Formula, Method, Surface diffusion barrier on terraces [eV], Step-down diffusion barrier [eV], log10 of the number of islands per cm², Uncovered seed fraction at 1 ML [%], Fraction of atoms that exchange places with seed atoms [%]
homoepitaxial growth of Pd on Pd(100) at 390 K with a flux of 0.3 ML s⁻¹, VASP (PBE), 0.737, 0.901, 12.94, 29.8, 0.0